Simulation summary

When Ga2NP (P3m1) (+1.5% uniaxial strain along [11-20], other dimensions held) is calculated with PET-OMat-S (machine-learned potential), the strain energy per atom is 1.925 meV/atom and the uniaxial normal stress (compression negative) is 2.496 GPa.

We ran DFT-PBEsol on wurtzite cadmium(II) selenide (ε_biax = -0.8% in the (11-20) plane) and found that its strain energy per atom is 0.905 meV/atom and its avg. in-plane stress (+ = tension) is -0.534 GPa.

We ran CHGNet 0.3.0+D3(BJ) (machine-learned potential) on SnSSe (P3m1, #156) ((0001)-plane biaxial strain: +2.4%, cell clamped out of plane) and found that its strain energy per atom is 6.931 meV/atom and its avg. in-plane stress (+ = tension) is 1.817 GPa.

When Al2In4As5Sb (Cm, #8) (ε_biax = +1% in the (100) plane) is calculated with PET-OMAD-S (machine-learned potential), the strain energy per atom is 1.793 meV/atom and the avg. in-plane stress (+ = tension) is 1.045 GPa.

When CaK2C2O6 (R-3m, #166) (ε_biax = -3% in the (10-10) plane) is calculated with DFT (LDA), the strain energy per atom is 9.021 meV/atom and the avg. in-plane stress (+ = tension) is -3.938 GPa.

When Zn2NCl (P3m1, #156) (ε_biax = +1% in the (0001) plane) is calculated with PBE+D3(BJ), the strain energy per atom is 1.859 meV/atom and the avg. in-plane stress (+ = tension) is 1.844 GPa.

We ran CHGNet 0.3.0 (machine-learned potential) on GaAlB4N6 (Pm, #6) (ε_biax = -2% in the (001) plane) and found that its strain energy per atom is 9.505 meV/atom and its avg. in-plane stress (+ = tension) is -9.930 GPa.

We ran DFT-PBEsol on alpha2-trititanium aluminide (shear strain of +1.2% between the [0001] and [1-100] directions) and found that its strain energy per atom is 0.448 meV/atom and its shear stress is 0.754 GPa.

We ran PET-OMat-S+D3(BJ) (machine-learned potential) on aluminum(III) oxide (R-3, #148) (ε_biax = +1.6% in the (0001) plane) and found that its strain energy per atom is 7.545 meV/atom and its avg. in-plane stress (+ = tension) is 8.181 GPa.

When RuAsP (Pmn21) (-2.25% uniaxial strain along [001]) is calculated with DFT-PBEsol, the strain energy per atom is 10.55 meV/atom and the uniaxial normal stress (compression negative) is -9.732 GPa.

We ran Tersoff (force field) on SiGe (Cm) (-1% biaxial strain in the (010) plane) and found that its strain energy per atom is 2.541 meV/atom and its avg. in-plane stress (+ = tension) is -1.954 GPa.

We ran rev-vdW-DF2 on zinc-blende indium monophosphide (ε_biax = -1% in the (001) plane) and found that its strain energy per atom is 1.411 meV/atom and its avg. in-plane stress (+ = tension) is -0.862 GPa.

When silicon(IV) sulfide (P21/c, #14) ((100)-plane biaxial strain: +1.5%, cell clamped out of plane) is calculated with PBE+D3(BJ), the strain energy per atom is 1.997 meV/atom and the avg. in-plane stress (+ = tension) is 0.911 GPa.

When Si2N2O (Cmc21) (+1.2% biaxial strain in the (010) plane) is calculated with DFT-PBEsol, the strain energy per atom is 3.389 meV/atom and the avg. in-plane stress (+ = tension) is 3.988 GPa.

When rock-salt NaCl (Fm-3m, #225) (+2% [001] uniaxial strain, lateral dimensions fixed) is calculated with DFT-PBEsol, the strain energy per atom is 0.933 meV/atom and the uniaxial normal stress (compression negative) is 0.995 GPa.

When C54 titanium disilicide (Fddd, #70) (+2% [010] uniaxial strain) is calculated with PET-OMat-S (machine-learned potential), the strain energy per atom is 4.004 meV/atom and the uniaxial normal stress (compression negative) is 4.505 GPa.

When Pb2SnTiO6 (Pmm2) (+2.25% shear strain between [100] and [001]) is calculated with DFT-PBEsol, the strain energy per atom is 0.967 meV/atom and the shear stress is 0.893 GPa.

When W3MoGeSi7 (Cm) (+2.4% biaxial strain in the (001) plane, other dimensions held) is calculated with PET-MAD-S 1.6 (machine-learned potential), the strain energy per atom is 23.02 meV/atom and the avg. in-plane stress (+ = tension) is 10.76 GPa.

We ran DFT-PBE on K2TaNbO6 (P4/mmm) (+2.4% uniaxial strain along [001], other dimensions held) and found that its strain energy per atom is 8.524 meV/atom and its uniaxial normal stress (compression negative) is 8.364 GPa.

When MoW2Nb (Pmmm, #47) ((001)-plane biaxial strain: -1.5%, cell clamped out of plane) is calculated with PET-OMat-S (machine-learned potential), the strain energy per atom is 13.94 meV/atom and the avg. in-plane stress (+ = tension) is -9.368 GPa.

We ran AM05 on zinc silicon nitride (P3m1, #156) (ε_biax = +2.4% in the (0001) plane) and found that its strain energy per atom is 13.35 meV/atom and its avg. in-plane stress (+ = tension) is 8.821 GPa.

We ran EAM (force field) on MoW3 (R-3m, #166) (ε_biax = -1% in the (0001) plane) and found that its strain energy per atom is 5.347 meV/atom and its avg. in-plane stress (+ = tension) is -5.431 GPa.

We ran MACE-MPA-0 (machine-learned potential) on Zr2TiNiSi4 (Pm) (-4.5% biaxial strain in the (100) plane, other dimensions held) and found that its strain energy per atom is 71.72 meV/atom and its avg. in-plane stress (+ = tension) is -18.78 GPa.

When SnPdCu2 (P21/m, #11) (ε_biax = -1% in the (001) plane) is calculated with PET-OMAD-S (machine-learned potential), the strain energy per atom is 1.166 meV/atom and the avg. in-plane stress (+ = tension) is -1.147 GPa.